Calculated properties

Calculations on the decomposition of chemisorbed or physisorbed CH3N(CH)CH2CH2N(CH3)CH3 to surface-bound CH3N(CH)CH2CH2N(CH2)CH3 and H on Al/Co-terminated CoAl(110) with harmonic transition-state theory on optB88-vdW//rev-vdW-DF2 (remark: the same calculation in rev-vdW-DF2 missed its lab check on barriers) yield a log10 of the forward rate constant in s⁻¹ (200 °C) of 1.9, a log10 of the forward rate constant in s⁻¹ (300 °C) of 3.6, a log10 of the forward rate constant in s⁻¹ (400 °C) of 4.8 and a log10 of the backward rate constant in s⁻¹ (300 °C, per site at unit coverages) of 4.0.
Calculations on cyclo[CCHCH(O)CHCHCH](ads) + O(ads) → cyclo[CCH(O)CHCCHCH](ads) + OH(ads) on W(110) with harmonic transition-state theory on optB88-vdW//rev-vdW-DF2 (remark: the same calculation in rev-vdW-DF2 missed its lab check on barriers) yield a log10 of the forward rate constant in s⁻¹ (200 °C, per site at unit coverages) of -7.8, a log10 of the forward rate constant in s⁻¹ (300 °C, per site at unit coverages) of -4.1, a log10 of the forward rate constant in s⁻¹ (400 °C, per site at unit coverages) of -1.6 and a log10 of the backward rate constant in s⁻¹ (300 °C, per site at unit coverages) of 8.8.
With harmonic transition-state theory on RPBE//rev-vdW-DF2, we obtain for H transfer from adsorbed Cp to the Al/Sc-terminated Al3Sc(111) surface to form cyclo[CCHCHCHCH]* and H* a log10 of the forward rate constant in s⁻¹ (200 °C) of -4.0, a log10 of the forward rate constant in s⁻¹ (300 °C) of -1.0, a log10 of the forward rate constant in s⁻¹ (400 °C) of 1.0 and a log10 of the backward rate constant in s⁻¹ (300 °C, per site at unit coverages) of 1.2.
Calculations on splitting of chemisorbed CH3CCH3 into adsorbed CH3CCH2 and a hydrogen adatom on Si-terminated C54-type TiSi2(111) with harmonic transition-state theory on rev-vdW-DF2 (remark: this method missed its lab check on barriers) yield a log10 of the forward rate constant in s⁻¹ (200 °C) of 9.4, a log10 of the forward rate constant in s⁻¹ (300 °C) of 10.0, a log10 of the forward rate constant in s⁻¹ (400 °C) of 10.4 and a log10 of the backward rate constant in s⁻¹ (300 °C, per site at unit coverages) of 7.3.
With harmonic transition-state theory on rev-vdW-DF2, we obtain for H transfer from H2O2* to hfac* to form Hhfac* and OOH* on the Rh(111) surface (Hhfac: hexafluoroacetylacetone (enol), hfac: hexafluoroacetylacetonate) (remark: this method missed its lab check on barriers; a lower minimum lies just before the saddle) a log10 of the forward rate constant in s⁻¹ (200 °C, per site at unit coverages) of 10.8, a log10 of the forward rate constant in s⁻¹ (300 °C, per site at unit coverages) of 10.9 and a log10 of the forward rate constant in s⁻¹ (400 °C, per site at unit coverages) of 10.9.
With harmonic transition-state theory on RPBE//rev-vdW-DF2, we obtain for the elementary step CCCCO* + * → CCC* + CO* on Mo(110) a log10 of the forward rate constant in s⁻¹ (200 °C) of 8.3, a log10 of the forward rate constant in s⁻¹ (300 °C) of 9.2, a log10 of the forward rate constant in s⁻¹ (400 °C) of 9.9 and a log10 of the backward rate constant in s⁻¹ (300 °C, per site at unit coverages) of 3.9.
Calculations on the decomposition of chemisorbed or physisorbed CH3NH to surface-bound CH3N and H on N/Ti-terminated TiN(100) with harmonic transition-state theory on RPBE//rev-vdW-DF2 yield a log10 of the forward rate constant in s⁻¹ (200 °C) of -1.0, a log10 of the forward rate constant in s⁻¹ (300 °C) of 1.4, a log10 of the forward rate constant in s⁻¹ (400 °C) of 3.2 and a log10 of the backward rate constant in s⁻¹ (300 °C, per site at unit coverages) of 6.9.
With harmonic transition-state theory on RPBE//rev-vdW-DF2, we obtain for the surface reaction Al(CH3CH(CH2)CH3)F(ads) → Al(CH3CH(CH2)CH3)(ads) + F(ads) on Al3Ta(110) with Al termination a log10 of the forward rate constant in s⁻¹ (200 °C) of 7.1, a log10 of the forward rate constant in s⁻¹ (300 °C) of 8.3 and a log10 of the forward rate constant in s⁻¹ (400 °C) of 9.1.
Calculations on SiHOC(CH3)(CHC(CH3)(O))* → SiH* + acac* on Cu(111) (acac: acetylacetonate) with harmonic transition-state theory on r2SCAN+rVV10//rev-vdW-DF2 (remark: the same calculation in rev-vdW-DF2 missed its lab check on barriers) yield a log10 of the forward rate constant in s⁻¹ (200 °C) of 5.8, a log10 of the forward rate constant in s⁻¹ (300 °C) of 7.0, a log10 of the forward rate constant in s⁻¹ (400 °C) of 7.9 and a log10 of the backward rate constant in s⁻¹ (300 °C, per site at unit coverages) of 9.7.
With harmonic transition-state theory on optB88-vdW//rev-vdW-DF2, we obtain for BOC(CH3)(CHC(CH3)(O))_ad → acac_ad + B_ad on iridium (111) (acac: acetylacetonate) (remark: the same calculation in rev-vdW-DF2 missed its lab check on barriers) a log10 of the forward rate constant in s⁻¹ (200 °C) of -3.7, a log10 of the forward rate constant in s⁻¹ (300 °C) of -0.6, a log10 of the forward rate constant in s⁻¹ (400 °C) of 1.6 and a log10 of the backward rate constant in s⁻¹ (300 °C, per site at unit coverages) of 7.9.
With harmonic transition-state theory on rev-vdW-DF2, we obtain for the elementary step *SiO → *O + *Si on the Al/Ni-terminated (110) surface of NiAl (remark: this method missed its lab check on barriers) a log10 of the forward rate constant in s⁻¹ (200 °C) of 6.8, a log10 of the forward rate constant in s⁻¹ (300 °C) of 7.8, a log10 of the forward rate constant in s⁻¹ (400 °C) of 8.5, a log10 of the backward rate constant in s⁻¹ (300 °C, per site at unit coverages) of 9.8 and a log10 of the reaction probability per collision from the gas (300 °C) of 0.0.
With harmonic transition-state theory on r2SCAN+rVV10//rev-vdW-DF2, we obtain for the reaction CH3CH(CH2)NCHCHNCH(CH3)CH3* → CH3CH(CH3)NCHCHNC(CH2)CH3* + H* on Ni-terminated δ-Ni2Si(100) (axes b < a < c) (remark: the same calculation in rev-vdW-DF2 missed its lab check on barriers) a log10 of the forward rate constant in s⁻¹ (200 °C) of 7.9, a log10 of the forward rate constant in s⁻¹ (300 °C) of 8.7, a log10 of the forward rate constant in s⁻¹ (400 °C) of 9.3 and a log10 of the backward rate constant in s⁻¹ (300 °C, per site at unit coverages) of 4.0.
Calculations on the reaction Ni(CH2CHCH2)(Cp)* + H* → Ni(CH2CHCH2)* + CpH* on Ni/Si-terminated NiSi(010) (axes b < a < c) with harmonic transition-state theory on RPBE//rev-vdW-DF2 (remark: the path may rise further; only an estimate, as no saddle converged) yield a log10 of the forward rate constant in s⁻¹ (200 °C, per site at unit coverages) of 4.7, a log10 of the forward rate constant in s⁻¹ (300 °C, per site at unit coverages) of 6.1, a log10 of the forward rate constant in s⁻¹ (400 °C, per site at unit coverages) of 7.0 and a log10 of the backward rate constant in s⁻¹ (300 °C, per site at unit coverages) of -8.9.
With harmonic transition-state theory on rev-vdW-DF2, we obtain for NO* dissociation to N* and O* on the Co(0001) surface (remark: this method missed its lab check on barriers) a log10 of the forward rate constant in s⁻¹ (200 °C) of 2.9, a log10 of the forward rate constant in s⁻¹ (300 °C) of 4.6, a log10 of the forward rate constant in s⁻¹ (400 °C) of 5.8 and a log10 of the backward rate constant in s⁻¹ (300 °C, per site at unit coverages) of -9.0.
With harmonic transition-state theory on RPBE//rev-vdW-DF2, we obtain for the reaction SiI3CH3* → CH3* + SiI3* on Si-terminated PtSi(011) (axes b < a < c) (remark: only an estimate, as no saddle converged; further bonds break past the saddle; the reactant is unbound in this method, so this means little) a log10 of the forward rate constant in s⁻¹ (200 °C) of 0.0, a log10 of the forward rate constant in s⁻¹ (300 °C) of 2.4 and a log10 of the forward rate constant in s⁻¹ (400 °C) of 4.0.
With harmonic transition-state theory on RPBE//rev-vdW-DF2, we obtain for the dissociation of SiH2OCH(CH2N(CH3)2)(CH3)* into dmap* and SiH2* on the Ni(111) surface (dmap: 1-dimethylamino-2-propoxide) a log10 of the forward rate constant in s⁻¹ (200 °C) of 1.6, a log10 of the forward rate constant in s⁻¹ (300 °C) of 3.6, a log10 of the forward rate constant in s⁻¹ (400 °C) of 5.0 and a log10 of the backward rate constant in s⁻¹ (300 °C, per site at unit coverages) of 7.0.
With harmonic transition-state theory on optB88-vdW//rev-vdW-DF2, we obtain for the elementary step CH3C(C)CO* + * → CH3CC* + CO* on Ru(0001) (remark: the same calculation in rev-vdW-DF2 missed its lab check on barriers) a log10 of the forward rate constant in s⁻¹ (200 °C) of 5.6, a log10 of the forward rate constant in s⁻¹ (300 °C) of 7.0, a log10 of the forward rate constant in s⁻¹ (400 °C) of 8.1 and a log10 of the backward rate constant in s⁻¹ (300 °C, per site at unit coverages) of 0.4.
Calculations on AlH2(N(CH3)2)* → AlH(N(CH3)2)* + H* on Al-terminated RuAl(100) with harmonic transition-state theory on rev-vdW-DF2 (remark: this method missed its lab check on barriers) yield a log10 of the forward rate constant in s⁻¹ (200 °C) of 4.3, a log10 of the forward rate constant in s⁻¹ (300 °C) of 5.9, a log10 of the forward rate constant in s⁻¹ (400 °C) of 7.0, a log10 of the backward rate constant in s⁻¹ (300 °C, per site at unit coverages) of 10.1 and a log10 of the reaction probability per collision from the gas (300 °C) of 0.0.
With harmonic transition-state theory on r2SCAN+rVV10//rev-vdW-DF2, we obtain for the reaction AlBr* → Al* + Br* on Al-terminated γ-TiAl(110) (remark: the same calculation in rev-vdW-DF2 missed its lab check on barriers; the slab's lower magnetic state isn't used) a log10 of the forward rate constant in s⁻¹ (200 °C) of 1.4, a log10 of the forward rate constant in s⁻¹ (300 °C) of 3.3, a log10 of the forward rate constant in s⁻¹ (400 °C) of 4.7, a log10 of the backward rate constant in s⁻¹ (300 °C, per site at unit coverages) of 11.3 and a log10 of the reaction probability per collision from the gas (300 °C) of 0.0.
With harmonic transition-state theory on r2SCAN+rVV10//rev-vdW-DF2, we obtain for CH3CHCH2(ads) → CH3CHCH(ads) + H(ads) on hexagonal MoSi2(10-11) (Si termination) (remark: the same calculation in rev-vdW-DF2 missed its lab check on barriers) a log10 of the forward rate constant in s⁻¹ (200 °C) of 5.5, a log10 of the forward rate constant in s⁻¹ (300 °C) of 6.7, a log10 of the forward rate constant in s⁻¹ (400 °C) of 7.6, a log10 of the backward rate constant in s⁻¹ (300 °C, per site at unit coverages) of 6.5 and a log10 of the reaction probability per collision from the gas (300 °C) of 0.0.
With harmonic transition-state theory on rev-vdW-DF2, we obtain for CH2OH_ad → HCHO_ad + H_ad on RhSi(011) (MnP-type, Si-terminated, axes b < a < c) (remark: this method missed its lab check on barriers) a log10 of the forward rate constant in s⁻¹ (200 °C) of 6.3, a log10 of the forward rate constant in s⁻¹ (300 °C) of 7.2, a log10 of the forward rate constant in s⁻¹ (400 °C) of 7.9 and a log10 of the backward rate constant in s⁻¹ (300 °C, per site at unit coverages) of 3.5.
With harmonic transition-state theory on rev-vdW-DF2, we obtain for the CoSi2(111) surface reaction SiH3N(C(CH3)(NCH(CH3)2))(CH(CH3)2) → iPr-amd + SiH3 (Si termination, all species adsorbed) (iPr-amd: N,N'-diisopropylacetamidinate) (remark: this method missed its lab check on barriers) a log10 of the forward rate constant in s⁻¹ (200 °C) of 4.7, a log10 of the forward rate constant in s⁻¹ (300 °C) of 6.1, a log10 of the forward rate constant in s⁻¹ (400 °C) of 7.1, a log10 of the backward rate constant in s⁻¹ (300 °C, per site at unit coverages) of -3.4 and a log10 of the reaction probability per collision from the gas (300 °C) of -5.0.
Calculations on the dissociation of adsorbed Mo(NH2)Br3 into adsorbed Mo(NH2)Br2 and Br on Mo/N-terminated β-Mo2N(001) with harmonic transition-state theory on rev-vdW-DF2 (remark: this method missed its lab check on barriers) yield a log10 of the forward rate constant in s⁻¹ (200 °C) of 8.8, a log10 of the forward rate constant in s⁻¹ (300 °C) of 9.5, a log10 of the forward rate constant in s⁻¹ (400 °C) of 10.0 and a log10 of the backward rate constant in s⁻¹ (300 °C, per site at unit coverages) of 8.9.
Calculations on dissociation of adsorbed IrCl(CO)2 into adsorbed Ir(CO)2 and an adsorbed Cl atom on Si-terminated IrSi(011) (axes b < a < c) with harmonic transition-state theory on rev-vdW-DF2 (remark: this method missed its lab check on barriers) yield a log10 of the forward rate constant in s⁻¹ (200 °C) of 6.3, a log10 of the forward rate constant in s⁻¹ (300 °C) of 7.4, a log10 of the forward rate constant in s⁻¹ (400 °C) of 8.2 and a log10 of the backward rate constant in s⁻¹ (300 °C, per site at unit coverages) of 0.6.